Computed values

Formula & Space group & Theory & Average high-frequency dielectric constant & Long-wavelength index of refraction (isotropic average) \\
\hline
MgS2 & R-3m & r²SCAN & 5.383 & 2.320 \\